With RPA@PBEsol, we obtain for Ru$_{4}$V$_{3}$Zr (Im$\bar{3}$m) (remark: doubtful: it includes the strain energy of another functional's geometry) a mixing energy relative to VRu and ZrRu in the Pm$\bar{3}$m structure of 50.82 meV per atom.